## reaction Ir(EtCp)(cod)* → Ir(EtCp)* + cod* on Ir(211) precovered with 7.7 NH per nm², 1.82 nm² cell, cod: 1,5-cyclooctadiene
rev-vdW-DF2 results
remark: this method missed its lab check on clean surfaces' barriers; an adsorbed state may be short-lived; the path may rise further; only an estimate, as no saddle converged
activation energy from the adsorbed reactant: 2.38 eV

## the reaction Al(N(CH3)3)* → Al* + N(CH3)3* on Rh(111) precovered with 9.9 AlCl per nm², 1.01 nm² cell
rev-vdW-DF2 results
remark: this method missed its lab check on clean surfaces' barriers; the surface itself rearranges; the layer rearranges into a higher form than its reference, and a lower one may exist; an adsorbed state may be short-lived; the saddle has no imaginary mode on a rigid slab
activation energy from the adsorbed reactant: 0.56 eV

## cleavage of (CH3)2NNH2* into CH3N(CH2)NH2* and H* on the (0001) face of ruthenium predosed with 3.1 Me-amd per square nanometre, 1.59 nm² cell, Me-amd: N,N'-dimethylacetamidinate
RPBE//rev-vdW-DF2 results
remark: the reactant is unbound in this method, so this means little
activation energy from the adsorbed reactant: 0.77 eV